Simulation summary

Q: What does PET-OMat-S (machine-learned potential) give for ordered PdSe<sub>0.75</sub>S<sub>1.25</sub> in R3, No. 146 (+3% (10-10) biaxial strain, out-of-plane dimension fixed)?
A: The energy relative to the unstrained cell is 17.83 meV/atom and the mean in-plane stress, positive in tension is 4.763 GPa.

Q: What does PET-OMat-S+D3(BJ) (machine-learned potential) give for Ga1 In3 S1 Se3 in P3m1, No. 156 (biaxially strained by -1.6% in the (0001) plane)?
A: The energy relative to the unstrained cell is 3.971 meV/atom and the mean in-plane stress, positive in tension is -1.520 GPa.

Q: What does DFT (PBEsol) give for Al1 Ga1 O6 Sc2 in R3, No. 146 (biaxially strained by +1.2% in the (0001) plane)?
A: The energy relative to the unstrained cell is 3.627 meV/atom and the mean in-plane stress, positive in tension is 5.068 GPa.

Task: estimate the PET-OMat-S (machine-learned potential) result for ordered CdSe<sub>0.5</sub>Te<sub>0.5</sub> in P3m1, No. 156 (biaxially strained by +0.8% in the (0001) plane).
Answer: energy relative to the unstrained cell 0.908 meV/atom and mean in-plane stress, positive in tension 0.537 GPa

Q: What does PET-OMat-S (machine-learned potential) give for B2 Fe1 Ni1 in Amm2, No. 38 (-0.75% strain applied along the [100] axis)?
A: The energy relative to the unstrained cell is 0.382 meV/atom and the uniaxial stress, positive in tension is -2.046 GPa.

Task: estimate the DFT (PBE) result for a sheet of MoWS4 (+6% biaxial strain in its plane).
Answer: energy relative to the unstrained cell 102.5 meV/atom and mean in-plane stress, positive in tension 8.280 N/m

Task: estimate the SevenNet-0+D3(BJ) (machine-learned potential) result for Janus SnSSe in P3m1, No. 156 (biaxially strained by +2.4% in the (0001) plane).
Answer: energy relative to the unstrained cell 8.713 meV/atom and mean in-plane stress, positive in tension 2.431 GPa

Q: What does vdW-DF-cx give for a sheet of MgI2 (+0.8% uniaxial strain in its plane, at right angles to a shortest lattice vector)?
A: The energy relative to the unstrained cell is 0.328 meV/atom and the uniaxial stress, positive in tension is 0.258 N/m.

Q: What does PET-OMat-S (machine-learned potential) give for Co3 Mg1 Ni3 Sn6 in Cmm2, No. 35 (biaxially strained by +1.6% in the (001) plane)?
A: The energy relative to the unstrained cell is 5.391 meV/atom and the mean in-plane stress, positive in tension is 3.172 GPa.

Task: estimate the DFT (PBE) result for rock-salt lead(II) telluride in Fm-3m, No. 225 (uniaxially strained by +2% along [001], zero transverse strain).
Answer: energy relative to the unstrained cell 4.184 meV/atom and uniaxial stress, positive in tension 1.820 GPa

Task: estimate the DFT-LDA result for ordered HgS<sub>0.5</sub>Se<sub>0.5</sub> in P3m1, No. 156 (biaxially strained by +2.4% in the (0001) plane).
Answer: energy relative to the unstrained cell 7.576 meV/atom and mean in-plane stress, positive in tension 1.935 GPa

Task: estimate the DFT-LDA result for Al1 Ga1 In1 O6 Sc1 in Cm, No. 8 (uniaxially strained by +3% along [010], zero transverse strain) (remark: doubtful: it includes the strain energy of another functional's geometry).
Answer: energy relative to the unstrained cell 17.02 meV/atom